Compound	Space group	System	Functional	Remark	H binding energy (one added atom) [eV]	ΔV on adding one H atom [Å^3]	Δμ_tot of the cell upon incorporation of a single H atom [μB]
NiMg5Nd	Cmcm	H_{i}	r²SCAN	4f moments left out	0.45	2.0	0.00
AlMoGe	Fdd2	H_{i}	r²SCAN	-	-0.40	3.0	1.59
Co2LiSi2	I4/mmm	H_{i}	r²SCAN	-	-0.20	1.5	0.00
Rh3ErB2	P6/mmm	H_{i}	r²SCAN	4f moments left out	-0.39	3.1	0.00